Compound; Space group; Method; Remark; Energy relative to the composition-weighted average of MgLaNO and MgLaNS in their Pmc21 forms [meV per atom]
Mg2La2N2SO; Pm; MACE-MPA-0 (machine-learned potential); doubtful: the cell and its end members may not have kept one structure; 64.05